Computed values

RuSSe (P213) (at a temperature of 600 K) was studied in DFT (r2SCAN), where its median mean free path of heat carriers equals 42 nm, its median group speed of heat-conducting phonon modes equals 3.6 km s⁻¹ and its median lifetime of heat-carrying phonons equals 10 ps.
Hf2N2Se (P-3m1) (at a temperature of 300 K) was studied in DFT (r2SCAN), where its median mean free path of heat carriers equals 35 nm, its median group speed of heat-conducting phonon modes equals 2.2 km s⁻¹ and its median lifetime of heat-carrying phonons equals 16 ps.
Within DFT (r2SCAN), Zn4InGaO7 (P63/mmc) (at 600 K) is found to have a median mean free path of heat carriers of 36 nm, a median group speed of heat-conducting phonon modes of 2.5 km s⁻¹ and a median lifetime of heat-carrying phonons of 13 ps.
Within r²SCAN+rVV10, Fe2RaSe4 (I4/m) (at a temperature of 600 K) is found to have a median mean free path of heat carriers of 2.2 nm, a median group speed of heat-conducting phonon modes of 1.6 km s⁻¹ and a median lifetime of heat-carrying phonons of 1.4 ps.